Calculated properties

Compound, Space group, Functional, Remark, Alloy formation enthalpy from the P4mm parent compounds Au2CuSn and Au2CoSn [meV atom⁻¹]
Au4CoCuSn2, "I4mm, tetragonal", MS2, doubtful: the cell and its end members may not have kept one structure, 37.95